Computed values

crystal	space group	system	theory	remark	ΔE_f [eV]
VPd5Au2	I4/mmm	neutral H interstitial, 32-atom cell, from the pure elements	DFT-HSE06	doubtful: it includes the strain energy of another functional's geometry	-3.01
C2N3Nb3Ta2	P3m1	V_N^{0} defect (site 2 of 3), 40-atom supercell, referenced to the pure elements	r2SCAN+SOC	-	3.99
Ca8AuBi5	I-4	neutral Bi interstitial, 28-atom cell, from the pure elements	MACE-MPA-0 (machine-learned potential)	-	-0.36
Sr2PtPd3Si4	C222	neutral N interstitial, 30-atom cell, from the pure elements	MACE-MPA-0 (machine-learned potential)	-	-0.23
CaMgO8Sc4	R3m	V_O^{0} defect (next to 4 Sc), 28-atom supercell, referenced to the pure elements	DFT-r2SCAN	-	7.13
Ga4Mn3	R-3m	Ga_Mn^{0} defect (11-fold site), 28-atom simulation cell, Ga-rich chemical potentials	DFT-r2SCAN	doubtful	0.55
Al2As7In5	I-4m2	In_Al^{0} defect, 28-atom supercell, referenced to the pure elements	PET-OMat-S (machine-learned potential)	-	0.43
In5LaRu	P4/mmm	V_In^{0} defect (12-fold site), 28-atom supercell, referenced to the pure elements	PET-OMat-S (machine-learned potential)	-	1.37
Ga7InP8	Amm2	V_Ga^{0} defect (site 3 of 4), 32-atom supercell, referenced to the pure elements	rSCAN	doubtful: it includes the strain energy of another functional's geometry	4.68
MgCdHg6S8	P-42m	neutral Cd-on-Hg antisite (site 1 of 3), 32-atom cell, from the pure elements	PET-OMat-S+D3(BJ) (machine-learned potential)	-	-0.98
Cu3Pd4Pt	Pmma	Cu_Pt^{0} defect, 32-atom supercell, referenced to the pure elements	DFT-HSE06	doubtful: it includes the strain energy of another functional's geometry	-0.18
Ba2Pd4Sn3Sr	P-4m2	Pd_Sn^{0} defect (4-fold site), 30-atom supercell, referenced to the pure elements	vdW-DF2	doubtful: it includes the strain energy of another functional's geometry	-0.13